underdense amorphous InGaZnO4 of density 5.24 g/cm³, O atom (bonded to 2 Ga and 1 Zn; 3.42 Å from the defect) at an O vacancy (charge 0; the missing O was bonded to 2 Ga and 1 Zn; nearest metals Ga at 1.7 Å, Ga at 1.8 Å, Zn at 1.9 Å, Zn at 2.9 Å and Zn at 3.6 Å); HSE06 on r²SCAN geometries (remark: such values missed their lab check; a learned potential made the glass); ¹⁷O QCC (C_Q): -4.05 MHz